When a Ga atom (bonded to 5 O; 3.50 Å from the defect) at an O vacancy (charge +2; the missing O was bonded to 2 Ga and 1 Zn; nearest metals Zn at 1.6 Å, Ga at 2.4 Å, Ga at 2.7 Å, Zn at 3.5 Å and Ga at 3.5 Å) in amorphous In-Ga-Zn-O (In:Ga:Zn = 2:3:1) is calculated with r²SCAN (remark: such values missed their lab check; a learned potential made the glass), the ⁷¹Ga quadrupolar coupling constant C_Q is -20.6 MHz and the EFG asymmetry parameter η is 0.38. When a Ga atom (bonded to 5 O at 1.80 to 2.34 Å) in a-In-Ga-O (cation ratio In:Ga = 1:2) (defect-free, melt-quenched sample 2) is calculated with r2SCAN with semicore states (remark: such values missed their lab check; a learned potential made the glass; the sign means little, as η is near 1), the ⁷¹Ga quadrupolar coupling constant C_Q is -25.4 MHz.